Simulation summary

## S$_{8}$SiTi$_{3}$ [C2/m]
GFN1-xTB (tight binding) results
lowest Γ-point phonon frequency excluding acoustic modes (imaginary reported as negative): 112.4 cm-1

## AuAgGa2 [Fm-3m]
PBE results
lowest Γ-point phonon frequency excluding acoustic modes (imaginary reported as negative): 63.02 cm-1

## GeSi7 [Amm2], -0.5% uniaxial strain along [001]
GFN1-xTB (tight binding) results
lowest Γ-point phonon frequency excluding acoustic modes (imaginary reported as negative): 76.65 cm-1

## AsI$_{2}$PbSc [P$\bar{6}$m2]
rVV10 results
lowest Γ-point phonon frequency excluding acoustic modes (imaginary reported as negative): -69.21 cm-1

## SSe$_{5}$Sn$_{3}$ [R3]
PET-OMAD-S+D3(BJ) (machine-learned potential) results
lowest Γ-point phonon frequency excluding acoustic modes (imaginary reported as negative): 65.17 cm-1

## L10 FeNi [P4/mmm], +3% [001] uniaxial strain, lateral dimensions fixed
EAM (force field) results
lowest Γ-point phonon frequency excluding acoustic modes (imaginary reported as negative): 178.0 cm-1

## Cd2Mg3Se3Te2 [R3m]
MACE-MPA-0 (machine-learned potential) results
lowest Γ-point phonon frequency excluding acoustic modes (imaginary reported as negative): 21.26 cm-1

## AlCu$_{2}$O$_{4}$Sc [P$\bar{3}$m1]
PBE results
lowest Γ-point phonon frequency excluding acoustic modes (imaginary reported as negative): 61.98 cm-1

## As$_{6}$Ga$_{5}$In [P3m1], uniaxial strain ∥ [0001]: -1%
GFN1-xTB (tight binding) results
lowest Γ-point phonon frequency excluding acoustic modes (imaginary reported as negative): 21.65 cm-1

## wurtzite SeZn [P6$_{3}$mc], (0001) in-plane biaxial strain of +2%
PBE results
lowest Γ-point phonon frequency excluding acoustic modes (imaginary reported as negative): 53.15 cm-1

## Co$_{3}$Cr [R$\bar{3}$m]
MEAM (force field) results
lowest Γ-point phonon frequency excluding acoustic modes (imaginary reported as negative): 63.59 cm-1

## TaNbN2 [P-6]
PET-OMat-S (machine-learned potential) results
lowest Γ-point phonon frequency excluding acoustic modes (imaginary reported as negative): 157.6 cm-1

## Al$_{2}$NP [P3m1], applied [0001]–[1$\bar{1}$00] shear of +2.25%
PBEsol results
lowest Γ-point phonon frequency excluding acoustic modes (imaginary reported as negative): 145.1 cm-1

## double perovskite Ba$_{2}$MgO$_{6}$W, uniaxial strain ∥ [001]: -4.5%
PBE results
lowest Γ-point phonon frequency excluding acoustic modes (imaginary reported as negative): 92.07 cm-1
orientationally averaged electronic relative permittivity ε$_{r}$,∞: 4.521
n$_{∞}$ (orientational average): 2.126
double refraction (n$_{e}$ − n$_{o}$): -0.014

## NaVO2 [R-3m], +3% biaxial strain in the (001) plane, other dimensions held
PBEsol results
remark: not the ground state
lowest Γ-point phonon frequency excluding acoustic modes (imaginary reported as negative): 165.8 cm-1

## InBSb2 [Cm]
MACE-MPA-0 (machine-learned potential) results
lowest Γ-point phonon frequency excluding acoustic modes (imaginary reported as negative): 47.05 cm-1

## GeSi3 [P2/m], +1.6% biaxial strain in the (001) plane
r2SCAN results
lowest Γ-point phonon frequency excluding acoustic modes (imaginary reported as negative): 87.02 cm-1

## fluorite-type Al$_{2}$Cu, (001) in-plane biaxial strain of -1%
PBEsol results
lowest Γ-point phonon frequency excluding acoustic modes (imaginary reported as negative): 272.9 cm-1

## Cu$_{2}$InO$_{4}$Sc [P2/m]
MACE-MPA-0 (machine-learned potential) results
lowest Γ-point phonon frequency excluding acoustic modes (imaginary reported as negative): 69.02 cm-1

## LaBiAl2O6 [R32]
SevenNet-l3i5 (machine-learned potential) results
lowest Γ-point phonon frequency excluding acoustic modes (imaginary reported as negative): -89.28 cm-1

## AgAlTe$_{2}$ [I$\bar{4}$2d]
PBE results
lowest Γ-point phonon frequency excluding acoustic modes (imaginary reported as negative): 31.31 cm-1

## CGePbSn [R3m]
PET-OMAD-S (machine-learned potential) results
lowest Γ-point phonon frequency excluding acoustic modes (imaginary reported as negative): 32.84 cm-1

## La$_{4}$O$_{9}$Y$_{2}$ [R3], (0001)-plane biaxial strain: +1%, cell clamped out of plane
PBEsol results
lowest Γ-point phonon frequency excluding acoustic modes (imaginary reported as negative): 84.12 cm-1

## H2NiO2 [P-3m1]
rev-vdW-DF2 results
lowest Γ-point phonon frequency excluding acoustic modes (imaginary reported as negative): 314.2 cm-1